DFT results

compound; symmetry; theory; average volume per atom [Å³/atom]
GeNb4Se8; P6_3/mmc, #194; DFT (r2SCAN); 22.9
Na2CdInO4 (sodium cadmium indium oxide); P2/m, #10; DFT (r2SCAN); 12.6
Rb6Au2OBr2; C2/m, #12; r2SCAN+rVV10; 39.4
ZnIn2Te4 (zinc indium telluride); P-42m, #111; r2SCAN+rVV10; 33.5
CrZn8; I4/mmm; DFT (r2SCAN); 14.2
intermetallic LaNb6Sn6; Immm, #71; DFT (r2SCAN); 21.7
Ag2SbSe2S; Cmc2_1, #36; r2SCAN+rVV10; 24.5
intermetallic La8NiGa2; C2/m, #12; DFT (r2SCAN); 29.7